[DFT-r2SCAN] TaNbMo2 intermetallic [P4/mmm, No. 123] (remark: metallic, and in good metals electrons carry most of the heat): Wiedemann–Franz electronic thermal conductivity at 300 K = 150 W/m-K, bulk/shear modulus ratio = 2.98, speed of sound (longitudinal) = 5.40 km/s, shear-wave speed cs = 2.60 km/s, average sound speed v_avg = 2.93 km/s, characteristic Debye temperature Θ = 341 K, glass limit of κ_lat = 0.91 W/m-K
[DFT-r2SCAN] Y3AgGa12 intermetallic [P4/mmm, No. 123]: absorption cross section per unit volume of a small sphere in water from 400 to 700 nm = 8.9 μm²/μm³, absorption cross section per unit volume of a small sphere in water from 700 to 1350 nm = 2.6 μm²/μm³